With r2SCAN, we obtain for an O atom (bonded to 2 In, 1 Ga and 1 Zn at 1.87 to 2.36 Å) in amorphous InGaZnO4 of low density (5.24 g/cm³) (defect-free, quenched sample 4) (remark: such values missed their lab check; a learned potential made the glass) a quadrupole coupling C_Q of ¹⁷O of 2.97 MHz and a field-gradient asymmetry η of 0.41.